DFT results

| Compound | Space group | System | Functional | Density of states N(E) averaged over approximately E_F ± 0.4 eV [states/eV per atom] |
|---|---|---|---|---|
| NiTi2 | I4/mcm | - | HISS | 0.835 |
| ZnNi4U | F-43m | Ga atom occupying a Zn lattice site (Ga_Zn), 1/4 substitution | r²SCAN+SOC | 1.223 |
| Pt2SSe2Te | Pm | - | r²SCAN+D3(BJ) | 0.234 |
| ZnCo2Zr | P4/mmm | neutral Co-site vacancy (V_Co), periodic cell with 32 atoms | r2SCAN | 0.418 |
| AgPtMo6 | Pm-3 | neutral Pt-site vacancy (V_Pt), periodic cell with 32 atoms | OFR2 | 0.913 |
| AlGa3Zn3 | R-3 | - | LDA | 0.300 |
| Ga4N2PAs | Pm | neutral Ga-on-As antisite, 32-atom cell | PBEsol+D3(BJ) | 0.108 |
| Ga6ZnMg | P4/mmm | Sn atom occupying a Ga lattice site (Sn_Ga) (next to 8 Ga, 2 Mg and 2 Zn), 1/24 substitution | SG4 | 0.350 |